r2SCAN+rVV10 run on Cs2Tl3InBr6 (space group C2/m, monoclinic) finished: average Bader volume of Cs = 39.1 Å3, average Bader volume of Tl = 34.0 Å3, average Bader volume of In = 33.9 Å3, average Bader volume of Br = 42.1 Å3
r2SCAN run on Ca2Pt3Cu (space group P6_3/mmc, hexagonal) finished: Cu quadrupolar coupling constant CQ (absolute value) = 28.6 MHz, Cu NQR frequency ν_NQR (highest line) = 14.3 MHz
r2SCAN + SOC run on C10H22N2O (space group C2/c, monoclinic) finished: energy separation of the spin-split valence bands = 0.00 meV, linear-in-k valence-band spin-splitting parameter = 0.00 eV Å, spin-orbit-induced spin splitting in the conduction band = 0.00 meV, spin-splitting strength α in the conduction band = 0.00 eV Å
r2SCAN+rVV10 run on antiperovskite Sr3PN (space group Pm-3m, cubic) finished: strontium electric field gradient (Vzz) = -24.0 ×10²¹ V/m², Sr-site field-gradient asymmetry parameter = 0.00, Sr quadrupolar coupling constant CQ (absolute value) = 177 MHz, Sr NQR frequency ν_NQR (highest line) = 29.5 MHz, phosphorus electric field gradient (Vzz) = 0.00 ×10²¹ V/m², nitrogen electric field gradient (Vzz) = 0.00 ×10²¹ V/m²
r2SCAN run on YZr2Rh (space group Immm, orthorhombic) finished: energy width ΔE of the hyperbolic window = 0.00 eV, average interband contribution to Im(ε) in the 800–2500 nm range = 37
HSE06 run on olivine LiFeAsO4 (space group Pnma) finished: theoretical energy gap = 2.77 eV
r2SCAN run on Sr2Cu2GaAlO7 (space group Ima2, orthorhombic) finished: VB1–VB2 splitting in the spin channel of the VBM = 0.00 eV
r2SCAN run on HoPaN2Se (space group I4mm, tetragonal) finished: effective mass of electrons in the (001) plane = 1.3 m_e, electron m* (∥ c) = 2.8 m_e
r2SCAN run on Ni2SnSb (space group P-6m2, hexagonal) finished: bulk modulus K = 128 GPa
r2SCAN+rVV10 run on CsScNpS5 (space group Cmcm, orthorhombic) finished: absolute local spin moment on Np including SOC = 2.78 μB, net spin moment with SOC = 2.88 μB per formula unit
r2SCAN run on Sr2Ir2Sn (space group C2/c, monoclinic) finished: average interband contribution to Im(ε) in the 800–2500 nm range = 21
r2SCAN run on RuIrO4 (space group Cmmm, orthorhombic) finished: modulus of rigidity = 108 GPa, elastic modulus = 287 GPa, Poisson's ratio ν = 0.33, crystal density = 9.39 g cm⁻³, bulk modulus −V(∂P/∂V) = 279 GPa, universal anisotropic index = 3.2
r2SCAN run on Ni12Sn3As (space group P4/mmm, tetragonal) (remark: metallic, and in good metals electrons carry most of the heat) finished: Pugh's ratio B/G = 2.24, speed of sound (longitudinal) = 5.62 km/s, shear-wave speed cs = 2.97 km/s, mean sound velocity vm = 3.32 km/s, Debye temperature = 430 K, minimum lattice thermal conductivity = 1.2 W/m-K
r2SCAN+rVV10 run on C17H14ClNO2 (space group P-1, triclinic) finished: NN C–H separation = 1.08 angstrom, NN C–N separation = 1.29 angstrom, C–C nearest-neighbor distance = 1.37 angstrom, NN C–O separation = 1.37 angstrom, NN O–N separation = 1.40 angstrom, NN C–Cl separation = 1.74 angstrom
r2SCAN run on HfNb3Cr8 (space group P3m1, trigonal) (remark: metallic, and in good metals electrons carry most of the heat) finished: Pugh's ratio B/G = 3.50, speed of sound (longitudinal) = 5.85 km/s, shear-wave speed cs = 2.66 km/s, mean sound velocity vm = 3.00 km/s, Debye temperature = 371 K, minimum lattice thermal conductivity = 1.1 W/m-K
r2SCAN+U run on Ni(NO3)3 (space group Ima2, orthorhombic) finished: ΔEf = -0.42 eV/atom
r2SCAN run on Mg3Rh3Zn2B (space group P-62m, hexagonal) finished: interband contribution to ε2 at 0.5 eV = 34, interband contribution to ε2 at 0.75 eV = 36, interband contribution to ε2 at 1 eV = 26, interband contribution to ε2 at 1.25 eV = 19, interband contribution to ε2 at 1.5 eV = 20, interband contribution to ε2 at 2 eV = 19
r2SCAN run on CoIr4 (space group R-3m, rhombohedral) finished: magnetization M = 0.43 μ_B/atom
r2SCAN run on K2IrCl4F2 (space group I4/mmm, tetragonal) finished: theoretical energy gap = 0.37 eV
r2SCAN run on SrRhPdAs2 (space group I-4m2) finished: PDOS(EF) of strontium 4d orbitals per eV per atom of Sr = 0.46, PDOS(EF) of rhodium 4d orbitals per eV per atom of Rh = 1.25, PDOS(EF) of palladium 4d orbitals per eV per atom of Pd = 0.49, PDOS(EF) of arsenic 4s orbitals per eV per atom of As = 0.050, PDOS(EF) of arsenic 4p orbitals per eV per atom of As = 0.47
r2SCAN run on Ti2CrCo (space group P4/mmm, tetragonal) finished: average volume per atom = 13.7 Å^3/atom
r2SCAN+U run on BaSrInWO6 (space group C2/c, monoclinic) finished: hole mass 3° off the bc-plane normal = 4.3 m_e, hole effective mass along the b axis = 11 m_e, hole effective mass at 3° from the c axis = 15 m_e
r2SCAN+rVV10 run on ReF7 (space group P-1, triclinic) finished: average volume per atom = 12.6 Å^3/atom
r2SCAN run on Y3Ir9Sn3Si2 (space group P-62m, hexagonal), 193Ir Mössbauer resonance finished: mean isomer shift δ with respect to metallic iridium = -0.32 mm/s